Q: What does r2SCAN+rVV10 give for the band of the symmetric C-H stretch of CH3 bonded to C (mixed with the symmetric C-H stretch of CH2 bonded to C and N; 2 modes per cell) at the reacting site after the step O-H* + SiMe3(NEt2) → O-SiMe2(NEt2)* + CH4 on α-cristobalite SiO2(101) with 4.9 single silanols per nm² (1.6 nm² cell) (remark: such values missed their lab check in r2SCAN+rVV10; the product may have lower forms)?
A: The intensity-weighted band centre (harmonic) is 3023 cm-1, the anharmonic frequency (Morse estimate) is 2895 cm-1 and the harmonic frequency ω of the deuterated analog (D for H) is 2174 cm-1.